Calculated properties

HoRhSi3 in I4mm, #107 by r2SCAN (remark: 4f moments left out) → net spin moment 0.0 μ_B/atom
GeLa2Pt in R-3m, #166 by r2SCAN → net spin moment 0.0 μ_B/atom
PuNi3-type Ir3Y by r2SCAN → net spin moment 0.0 μ_B/atom
CaMg4Pr in P4/nmm, #129 by r2SCAN (remark: 4f moments left out) → net spin moment 0.0 μ_B/atom
Cu7Rb2S4Te2 in Cmm2, #35 by r2SCAN → net spin moment 0.0 μ_B/atom
Cs2LiAlCl6 in Fm-3m by r2SCAN+rVV10 → net spin moment 0.0 μ_B/atom
As2NiPr in P4_2/mmc, #131 by PBEsol (remark: 4f moments left out) → net spin moment 0.0 μ_B/atom
F6GaInTl2 in Fm-3m, #225 by r2SCAN+rVV10 → net spin moment 0.0 μ_B/atom
Cl6GeRb2 in Fm-3m, #225 by vdW-DF-cx → net spin moment 0.0 μ_B/atom
BaP2Ru2 in I4/mmm, #139 by PBE → net spin moment 0.0 μ_B/atom
LiO4RbW in I-4, #82 by r2SCAN → net spin moment 0.0 μ_B/atom
BaBr2·2H2O in P4/nmm, #129 by r2SCAN → net spin moment 0.0 μ_B/atom
B4HgNi4 in Pmmn, #59 by r2SCAN → net spin moment 0.0 μ_B/atom
BeI16Pb7 in Cm, #8 by r2SCAN+rVV10 → net spin moment 0.0 μ_B/atom
Tl3TaSe4 in I-43m by r2SCAN+rVV10 → net spin moment 0.0 μ_B/atom
Na2O3Zn2 in P2_1/c, #14 by r2SCAN → net spin moment 0.0 μ_B/atom
CsRh2Si2 in I4/mmm, #139 by PBE → net spin moment 0.0 μ_B/atom
INi4Th3 in P-6m2, #187 by r2SCAN+rVV10 → net spin moment 0.0 μ_B/atom
spinel CdO4Rh2 by r2SCAN → net spin moment 0.0 μ_B/atom
Pd5SnS in P4/mmm by PBEsol → net spin moment 0.0 μ_B/atom
Ba2Rh in P-3m1, #164 by PBE → net spin moment 0.0 μ_B/atom
Zr9Pb2C8 in R-3m by r2SCAN → net spin moment 0.0 μ_B/atom
KAgSc2S4 in R3m by r2SCAN → net spin moment 0.0 μ_B/atom
ilmenite-type calcium stannate by r2SCAN+rVV10 → net spin moment 0.0 μ_B/atom